DFT results

monoclinic P21/c HfO2 with 12.5% cation-site Y doping and 3.12% of O sites vacant for charge compensation, in-plane lattice fixed to the polar phase's (111) plane at +2% biaxial strain, most stable orientation of this phase, one Hf28Y4O62 special quasirandom structure by DFT-PBEsol (remark: not checked against measurements) -> orientationally averaged static dielectric constant, clamped cell 18.9, zero-frequency out-of-plane permittivity, strain-clamped, with long axis roughly 55° and twofold axis roughly 55° from the film normal and the normal in the obtuse monoclinic angle 19.3, ε∞ (mean) 4.94, lowest principal static κ at fixed strain 16.2, middle principal static relative permittivity at fixed strain 19.6, highest principal static relative permittivity at constant strain 20.8
tetragonal (P42/nmc) HfO2 co-doped with 3.12 at.% Y and 3.12 at.% Nb (cation basis), 0 GPa, Hf30YNbO64 quasirandom supercell, single configuration by r2SCAN+rVV10 (remark: this method missed its lab check; functionals disagree widely) -> orientationally averaged static dielectric constant, clamped cell 72.0, lowest principal static κ at fixed strain 17.7, middle principal static relative permittivity at fixed strain 93.6, highest principal static relative permittivity at constant strain 104.7
tetragonal ZrO2:Ce (P42/nmc, Ce at 12.5% of cations), in-plane lattice fixed to the polar phase's (111) plane at 0% biaxial strain, most stable orientation of this phase, one Zr28Ce4O64 special quasirandom structure by DFT (LDA) (remark: the same calculation in r2SCAN+rVV10 missed its lab check) -> orientationally averaged static dielectric constant, clamped cell 39.6, out-of-plane static permittivity at fixed strain, fourfold axis about 55° from the film normal 38.1, lowest principal static κ at fixed strain 23.1, middle principal static relative permittivity at fixed strain 46.1, highest principal static relative permittivity at constant strain 49.6
polar orthorhombic (Pca21) ZrO2 with Ce on 6.25% of the cation sites, (111) epitaxial film, +3% biaxial strain, alloy modeled by one Zr30Ce2O64 SQS by DFT-r2SCAN (remark: not checked against measurements; the polar phase is strongly distorted) -> orientationally averaged static dielectric constant, clamped cell 37.4, out-of-plane static relative permittivity of the film, strain-clamped 40.1, ε∞ (mean) 5.12, long-axis (a) static dielectric constant, strain-clamped 23.1, static relative permittivity εr along the b axis at constant strain 38.1, clamped static relative permittivity along the polar axis c 51.0
polar Pca2₁ phase of ZrO2 with 6.25 cat.% Al and 3.12 cat.% W, 0 GPa, Zr29Al2WO64 quasirandom supercell, single configuration by DFT (LDA) -> orientationally averaged static dielectric constant, clamped cell 25.7, long-axis (a) static dielectric constant, strain-clamped 20.7, static relative permittivity εr along the b axis at constant strain 27.8, clamped static relative permittivity along the polar axis c 28.6
monoclinic (P21/c) Hf0.5Zr0.5O2 with Al on 6.25% of the cation sites and compensating vacancies on 1.56% of the O sites, clamped to the polar phase's (001) plane at +2% biaxial strain, in its own lowest orientation, one quasi-random Hf15Zr15Al2O63 cell by r2SCAN+rVV10 (remark: not checked against measurements) -> orientationally averaged static dielectric constant, clamped cell 18.1, static relative permittivity perpendicular to the film, strain fixed, long and twofold axes in-plane 20.4, ε∞ (mean) 4.60, lowest principal static κ at fixed strain 15.4, middle principal static relative permittivity at fixed strain 18.3, highest principal static relative permittivity at constant strain 20.6
anatase-phase TiO2 with 2 Ti replaced by Sb and 2 O replaced by N in a cell of 8 formula units, lowest arrangement found, stress-free, space group Pm, the ideal anatase cell's axes a ≤ b, single domain at 0 K and fixed strain by DFT-PBEsol (remark: the same calculation in r2SCAN+rVV10 missed its lab check; a very soft mode makes the permittivity uncertain along one axis; functionals disagree over twofold along one direction; functionals disagree on whether it's polar; the cell is polar, so this may be a frozen ferroelectric's response) -> average static dielectric constant 177, static εr (E ∥ a) 51.0, εb(0) 459, εc(0) 21.5
ZrO2 (polar orthorhombic Pca2₁) doped with In on 6.25% of the cation sublattice and charge-balanced by vacancies on 1.56% of O sites, (001) epitaxial film, -2% biaxial strain, alloy modeled by one Zr30In2O63 SQS by DFT-r2SCAN (remark: not checked against measurements) -> orientationally averaged static dielectric constant, clamped cell 23.7, out-of-plane static relative permittivity of the film, strain-clamped 27.0, ε∞ (mean) 4.98, long-axis (a) static dielectric constant, strain-clamped 20.1, static relative permittivity εr along the b axis at constant strain 24.1, clamped static relative permittivity along the polar axis c 27.0
Ruddlesden-Popper-type Sr2TiO4, monodomain I4/mmm phase under (001) epitaxial strain of +1%, referred to ideal Ruddlesden-Popper axes a ≤ b, fixed-strain response at 0 K by DFT-PBEsol (remark: the same calculation in r2SCAN+rVV10 missed its lab check) -> average static dielectric constant 136, static εr perpendicular to the film surface 18.8, static εr (E ∥ a) 194, εb(0) 194, εc(0) 18.8
tetragonal (P42/nmc) ZrO2 with La on 12.5% of the cation sites and compensating vacancies on 3.12% of the O sites, stress-free, one quasi-random Zr28La4O62 cell by DFT-PBEsol (remark: the same calculation in r2SCAN+rVV10 missed its lab check) -> orientationally averaged static dielectric constant, clamped cell 42.4, lowest principal static κ at fixed strain 27.3, middle principal static relative permittivity at fixed strain 39.1, highest principal static relative permittivity at constant strain 60.7
anatase TiO2 supercell of 24 formula units with 2 Ti replaced by Sc and 1 O vacancy, lowest arrangement found, stress-free, space group Pmm2, the ideal anatase cell's axes a ≤ b, single domain at 0 K and fixed strain by DFT (LDA) (remark: the same calculation in r2SCAN+rVV10 missed its lab check) -> average static dielectric constant 40.1, static εr (E ∥ a) 51.6, εb(0) 44.7, εc(0) 24.0
HfO2:Nb,N (P21/c monoclinic) with 3.12% cation-site Nb and 1.56% anion-site N, 0 GPa, Hf31NbO63N quasirandom supercell, single configuration by r2SCAN+rVV10 -> orientationally averaged static dielectric constant, clamped cell 17.8, lowest principal static κ at fixed strain 14.4, middle principal static relative permittivity at fixed strain 18.8, highest principal static relative permittivity at constant strain 20.3